Computed values

Calculations on the gas-phase dissociative electron attachment e⁻ + HiPr-fmd → (CH3)2CHNCHNH + iPr⁻ (parent molecule: N,N'-diisopropylformamidine) with B2GP-PLYP-D3(BJ)//ωB97X-D3(BJ) (remark: not checked against measurements) yield a thermochemical threshold E_th(0 K) of 3.82 eV.
With HSE06-D3(BJ)//r2SCAN+rVV10 with a ωB97M-V cluster correction, we obtain for the reaction Si-H* + SnCl4 → Si-Cl* + SnHCl3 on Si(100)-(2×1), with one H on each dimer atom (1.18 nm² cell) (remark: not checked against measurements) an energy change of reaction from isolated reactants to adsorbed products of -0.68 eV, a ΔE_r for non-interacting reactants going to non-interacting products of -0.27 eV and an E_des of the gaseous product of 0.41 eV.
With rev-vdW-DF2, we obtain for adsorbed RuO(Me-amd) on ruthenium (10-11) (Me-amd: N,N'-dimethylacetamidinate) a sum of net atomic Bader charges over the adsorbate of -1.23 e, a ΔΦ (after minus before adsorption) at one adsorbate per 0.93 nm² of -1.24 eV and an ω_max of the adsorbate (harmonic) of 3023 cm^-1.
With HSE06, we obtain for gallium-site chromium (Cr_Ga) in InGaZnO₄ in P2/m (Ga and Zn ordered in rows, charge 0, spin 3/2, about Cs symmetry, nucleus: O with 1 Ga at 1.86 Å, 1 Cr at 1.94 Å and 1 Zn at 2.01 Å, 1.94 Å from the atom with the most spin, mean of 2 alike) an isotropic ¹⁷O hyperfine constant A_iso of -7.15 MHz, a ¹⁷O anisotropic HFCC A_aniso (A∥ = A_iso + 2A_aniso) of 2.15 MHz, an electric quadrupole interaction constant eQV_zz/h of O-17 of 4.57 MHz, an EFG asymmetry parameter η of 0.42, a Voronoi spin population of the atom of 0.038 electrons and an atomic s spin population ρ_s (PAW sphere) of 0.002 electrons.
Calculations on an In atom (bonded to 6 O at 2.02 to 2.62 Å) in amorphous indium gallium oxide with an atomic In:Ga ratio of 2:1 (defect-free, quenched sample 2) with LAK on r2SCAN geometries (remark: such values missed their lab check, which had only other elements; a learned potential made the glass) yield a ¹¹⁵In quadrupolar coupling constant C_Q of 255 MHz.
Calculations on interstitial nitrogen (Nᵢ) in monoclinic HfO₂ (charge 0, at a 3-fold site of O, C1 symmetry, atom: the defect's N, with 1 O and 4 Hf as neighbours) with r2SCAN yield an Einstein frequency along the stiffest axis (all other atoms fixed) of 723 cm^-1, an Einstein-oscillator wavenumber ν̃_E for one atom vibrating along its second-stiffest axis in an otherwise rigid lattice of 536 cm^-1 and an Einstein wavenumber along the softest principal axis (all other atoms fixed) of 322 cm^-1.
With HSE06 on r2SCAN geometries, we obtain for an O vacancy (charge +1; the missing O was bonded to 4 In; nearest metals In at 1.9 Å, In at 2.1 Å, In at 2.3 Å, In at 2.8 Å and Zn at 3.8 Å) in amorphous In-Ga-Zn-O (In:Ga:Zn = 3:1:1) (remark: not checked against measurements; a learned potential made the glass; the structure isn't a minimum in HSE06; this form is never the stable one in HSE06) an In, Ga and H hyperfine-induced ESR width (SD of the full spectrum about its centre) of 239.5 mT, a standard deviation σ of the entire In, Ga and H hyperfine pattern in ESR after removing the nucleus with the largest contribution of 98.7 mT and a spin-density participation ratio normalised to a cell of about 170 atoms of 0.054.
With optB88-vdW//r2SCAN+rVV10, we obtain for an inhibitor layer of p-toluidine (bound by toluidine + OH* → C7H8N* + H2O) on non-crystalline SiO₂ with 4.1 surface OH groups per square nanometer (1.45 nm² cell) (remark: r2SCAN+rVV10 missed its lab check on layers' densities and losses; one patch of a glass that a learned potential made; the slab has a lower form; this layer may not form) a reaction energy per added molecule from 0 to 0.7 per nm² of -0.11 eV, a reaction energy per added molecule from 0.7 to 1.4 per nm² of -0.07 eV, a reaction energy per added molecule from 1.4 to 2.1 per nm² of -0.04 eV and a reaction energy per added molecule from 2.1 to 2.8 per nm² of 0.04 eV.
Calculations on Sr interstitial in a-Si₃N₄ (charge 0, mean over cells) with HSE06 on r2SCAN geometries (remark: not checked against measurements; a learned potential made the glass; the guest binds to a flaw of the glass in some cells; a lower path may be missing) yield a migration barrier over 10 Å from the lowest-energy site of 6.43 eV.
With r2SCAN on r2SCAN+rVV10 geometries, we obtain for a surface O atom (bonded to 3 Mo, and to Ru of the adsorbate; 0.1 Å above the adsorbate-free surface's top heavy atom; one of 2 alike) beside intact adsorbed (benzene)(1,3-cyclohexadiene)ruthenium on Mo(110)-(2×1)-O (θ = 1/2, 3-fold hollow sites) (coverage 0.89 per nm²) (remark: partly dissociated, with a bond stretched by over 18%; at best metastable, as a reacted form is lower) a Bader atomic charge q(O) in the electronic ground state of -1.11 e, a Bader atomic charge q(O) in the core-hole final state, hole charge counted of -0.77 e and an initial-state O 1s CLS range over like atoms (max − min) of 0.07 eV.
Calculations on an In atom (bonded to 5 O at 2.10 to 2.21 Å) in amorphous In-Zn oxide (In:Zn = 1:1) (defect-free, quenched sample 3) with LAK on r2SCAN geometries (remark: such values missed their lab check, which had only other elements; a learned potential made the glass) yield a ¹¹⁵In quadrupolar coupling constant C_Q of -97 MHz.
Calculations on the aqueous equilibrium [Au(S2O3)(H2O)]⁻ + S2O3²⁻ ⇌ [Au(S2O3)2]³⁻ + H2O (ligand, in any protonation state: thiosulfate) with PBE0-D3(BJ)/SMD//B3LYP-D4 with no outer waters (remark: the same calculation in ωB97M-V/SMD missed its lab check; the method's mean absolute error on like measurements is 8.8 log units) yield a log10 of the complex formation constant at 25 °C of 19.0.
With rev-vdW-DF2, we obtain for the reaction Ir(C2H4)2Cp(g) + 49/2 O3(g) → Ir(s) + 9 CO2(g) + 49/2 O2(g) + 13/2 H2O(g) (remark: this method missed its lab check, putting depositions too far uphill) a reaction energy from total electronic energies of -84.52 eV, a ΔG_rxn (200 °C, each gas at 1 bar) of -94.01 eV, a ΔG_rxn (300 °C, each gas at 1 bar) of -96.09 eV and a ΔG_rxn (400 °C, each gas at 1 bar) of -98.11 eV.
With HSE06-D3(BJ)//r2SCAN+rVV10, we obtain for an inhibitor layer of butyltrihydroxysilane (bound by Si(nBu)(OH)3 + OH* → SiC4H11O3* + H2O) on non-crystalline Al₂O₃ with 7.2 surface OH groups per square nanometer (1.11 nm² cell) (remark: r2SCAN+rVV10 missed its lab check on layers' densities and losses; one patch of a glass that a learned potential made; sensitive to the site; the slab has a lower form) a maximum coverage before sites run out or added molecules gain over 1.2 eV less than the first of 3.6 molecules per nm².
With harmonic transition-state theory on r2SCAN+rVV10//rev-vdW-DF2, we obtain for ZnCl₂* dissociation to ZnCl* + Cl* at the (110) surface of tungsten (remark: the same calculation in rev-vdW-DF2 missed its lab check on barriers; no saddle was found on the path; a reactant or product has no intact minimum) a log10 of the reverse reaction rate per site in s⁻¹ at unit coverages and 300 °C of 6.1.
Calculations on the molecular O₂ interstitial defect in amorphous InZnO (In/Zn = 1/5) (at a site beside a void where it rests at charge 0 as a triplet O2 molecule, with O bonded to Zn at 2.27 Å, and O bonded to Zn at 2.34 Å, Zn at 2.50 Å) with r2SCAN (remark: a learned potential made the glass; not checked against measurements, and a related check on crystals missed; one site in one model; in a larger cell the conduction band may take its electrons) yield a trap depth E_c − E_t (2-/0) of 0.43 eV and a trap depth E_c − E_t (2-/-) of 0.02 eV.
Calculations on interstitial oxygen in amorphous indium gallium zinc oxide (In:Ga:Zn = 1:3:6) (charge -1, with O bonded to Zn at 1.96 Å, Zn at 2.15 Å, Ga at 2.16 Å, In at 2.30 Å, Zn at 2.35 Å) with r2SCAN (remark: a learned potential made the glass) yield a Bader charge q_Bader of that O of -1.11 e.
With r2SCAN on r2SCAN+rVV10 geometries, we obtain for reacted HBr (split into Br (on Zr) and H (on O)) on hydroxylated monoclinic ZrO₂(-111) surface (4.5 bridging OH/nm²) (coverage 0.75 per nm²) (remark: other products may be lower) a ΔE_vac (adsorbate-covered minus adsorbate-free surface) of 0.36 eV.
Calculations on the Al surface vacancy on CsCl-structured RuAl(111) with Al termination (ideal cut, lowest-energy termination) with r2SCAN (remark: not checked against measurements; this ideal face wouldn't be stable in equilibrium; uses lower magnetic states in which it wasn't relaxed) yield an effective energy of formation at 300 °C with respect to the bulk stoichiometric crystal of 0.37 eV.
With LC-ωPBE-D3(BJ)/SMD//B3LYP-D4, we obtain for the aqueous cleavage of the Si-Si bond of Si(AsH2)(SiH3)(OH)-SiH3 (a cluster model of silicon with arsenic) by HF2⁻ (3 further explicit waters, etchant at 1 mol/L, associative path) (remark: this method missed its lab check; the change with temperature is unreliable) a log10 k (Eyring, per bond, k in s⁻¹, 80 °C, 1 M etchant) of -2.5.
Calculations on an O atom (bonded to 1 In and 2 Ga; 2.89 Å from the defect) at an O vacancy holding one H (charge -1; as H on metal; the missing O was bonded to 3 Ga; nearest metals Ga at 1.4 Å, In at 2.1 Å, Zn at 2.4 Å, Ga at 3.3 Å and Ga at 3.4 Å) in amorphous In-Ga-Zn-O (In:Ga:Zn = 1:3:2) with r2SCAN (remark: such values missed their lab check; a learned potential made the glass; metals trap two of the electrons, and in HSE06 such forms are almost never as stable as charge +1) yield a nuclear quadrupole coupling constant C_Q of ¹⁷O of -5.51 MHz and an EFG asymmetry parameter η of 0.81.
Calculations on interstitial H near the interface of Si2N2O on Si(001) (4.3 Å into the amorphous Si2N2O from interface 2, bonded to 1 N at charge +1, bonded to 2 Si at charge -1) with HISS (remark: one site in one model; shallow levels aren't counted) yield a charge state of lowest formation energy over the whole Si band gap of 1 e.
Calculations on a neutral Rb atom interacting with a neutral Nb atom in vacuum (lowest electronic state found, classical scattering by the repulsive part of the potential, by centre-of-mass energy) with scalar-relativistic ωB97M-V (remark: not checked against measurements) yield a MTCS at 100 eV of 5.00 Å², a MTCS at 300 eV of 3.10 Å², a MTCS at 1000 eV of 1.63 Å² and a MTCS at 3000 eV of 0.846 Å².
Calculations on migration of the carbon interstitial in rutile SnO₂ in P4₂/mnm (path: the lowest for long-range travel along one line, charge +4) with PBEsol (remark: not checked against measurements) yield a migration energy barrier of 0.75 eV.